Formula & Symmetry & Method & Bulk modulus [GPa] & measured \\
\hline
BaMn2(PO4)2 & R-3 & r2SCAN+U & 72 & - \\
Zr₃TaCo₈ & R3m & r2SCAN & 181 & - \\
TlSn2Te3 & P-3m1 & r2SCAN+rVV10 & 39 & - \\
LiBC₄N₄ & P-43m & r2SCAN+rVV10 & 32 & - \\
Rb4RuO5 & C2 & r2SCAN & 28 & - \\
ordered TiGe₁.₅Si₀.₅ & C222₁ & r2SCAN & 128 & - \\
TbFe₂Ge₂ & I4/mmm & r2SCAN & 115 & - \\
MgFeGaO₄ & Imma & r2SCAN & 179 & - \\
K2Ba2O3 & C2/m & r2SCAN & 36 & - \\
PtVO₄ & I4₁md & r2SCAN & 262 & - \\
KVO₂(SO₄) & P2₁2₁2₁ & r2SCAN+U & 30 & - \\
AuPb4 & Ccce & r2SCAN & 46 & - \\
YMn2O5 & Pbam & r2SCAN & 180 & - \\
NaIn(CO₃)₂ & R-3 & r2SCAN & 66 & - \\
GaVO₃ & R-3 & r2SCAN+U & 229 & - \\
stannite Cu₂ZnGeTe₄ & - & PBEsol & 56 & - \\
Mn₅Co₆Si & Immm & r2SCAN & 215 & - \\
Ta₂Pt₃Se₈ & Pbam & r2SCAN & 30 & - \\
tephroite (Mn₂SiO₄) & - & r2SCAN+U & 129 & bulk modulus 129 GPa \\
Ba₃Sr₄O₇ & Immm & r2SCAN & 82 & - \\
rock-salt ScBi & Fm-3m & r2SCAN & 64 & - \\
La₅Pt₂O₁₂ & C2/m & r2SCAN & 137 & - \\
Zr₂CuGeSi₃ & Cmcm & r2SCAN & 132 & - \\
NaCuZrS₃ & Pnma & r2SCAN & 43 & - \\
InGa7Sb8 & F-43m & r2SCAN+rVV10 & 54 & - \\
FeCoSi₂ & P2₁ & r2SCAN & 234 & - \\
LaZnGa₃ & I4mm & r2SCAN & 76 & - \\
Rb₂Li₂GeO₄ & P-1 & r2SCAN+rVV10 & 52 & - \\
Bi₂O₂Se & I4/mmm & r2SCAN+rVV10 & 91 & - \\
LiPt3Be2 & P4/mmm & r2SCAN & 178 & - \\
NaZnAl & Pnma & r2SCAN & 43 & - \\
ScAl(BO3)2 & R-3 & r2SCAN & 200 & - \\